Simulation summary

Compound	Space group	System	Method	Remark	Total spin-up minus spin-down population of the Ga atoms [electrons]	Total spin-up minus spin-down population of the In atoms [electrons]	Total spin-up minus spin-down population of the N atoms [electrons]	Total spin-up minus spin-down population of the O atoms [electrons]	Total spin-up minus spin-down population of the Zn atoms [electrons]
InGaZnO4	P2/m	N on O's site, Ga and Zn ordered in rows, charge +1, spin 1, on the O site with 2 Ga and 2 Zn at a mean 1.99 Å, about Cs symmetry	r2SCAN on HSE06 geometries	this charge is never the stable one	-0.01	0.00	1.38	0.51	0.13